DFT results

SrCoPH [#129] | DFT-r2SCAN | V/N: 15.9 A^3/atom
cobalt aluminum germanide CoAl6Ge2 [#189] | DFT-r2SCAN | V/N: 15.8 A^3/atom
calcium manganese tantalum nitride Ca3MnTa3N8 [#166] | DFT-r2SCAN | V/N: 12.3 A^3/atom
sodium thallium manganese oxide Na2Tl2MnO6 [#12] | DFT-r2SCAN | V/N: 13.5 A^3/atom
calcium cobalt arsenide Ca2Co3As4 [#115] | DFT-r2SCAN | V/N: 17.5 A^3/atom
Fe2P-type Pd2Ge | DFT-r2SCAN | V/N: 15.1 A^3/atom
MgPtGa5 intermetallic [#123] | DFT-r2SCAN | V/N: 17.6 A^3/atom
titanium oxide Ti11O18 [#1] | r2SCAN+U | V/N: 11.0 A^3/atom
lithium silver platinum fluoride Li2AgPtF8 [#65] | DFT-r2SCAN | V/N: 12.0 A^3/atom
sodium thallium beryllium chloride NaTlBeCl4 [#11] | r2SCAN+rVV10 | V/N: 23.8 A^3/atom
C19H16O [#9] | r2SCAN+rVV10 | V/N: 9.4 A^3/atom
Rb3NaAu2As2 [Pm] | r2SCAN+rVV10 | V/N: 29.9 A^3/atom
K3Tl2NpS6 [C2/m] | r2SCAN+rVV10 | V/N: 26.1 A^3/atom
Sc5Si2Sb [I4/mcm] | DFT-r2SCAN | V/N: 20.8 A^3/atom
Rb2BaBi2O7 [I4/mmm] | DFT-r2SCAN | V/N: 17.0 A^3/atom
GdAuOSe [#67] | DFT-r2SCAN | V/N: 19.2 A^3/atom
SrFe3(CO3)4 [#146] | r2SCAN+U | V/N: 10.9 A^3/atom
CaSc2Ag3 intermetallic [#123] | DFT-r2SCAN | V/N: 21.4 A^3/atom
Tl2ZrI4Cl2 [#12] | r2SCAN+rVV10 | V/N: 34.9 A^3/atom
IrClF4 [#4] | r2SCAN+rVV10 | V/N: 16.6 A^3/atom
cesium rubidium neptunium sulfide CsRbNpS3 [#15] | r2SCAN+rVV10 | V/N: 35.4 A^3/atom
cubic inverse Heusler Mn2RhSn [#216] | DFT-r2SCAN | V/N: 15.8 A^3/atom
CuGaI2Br2 [#5] | r2SCAN+rVV10 | V/N: 32.0 A^3/atom
Ca6Ga2Sn intermetallic [#71] | DFT-r2SCAN | V/N: 31.0 A^3/atom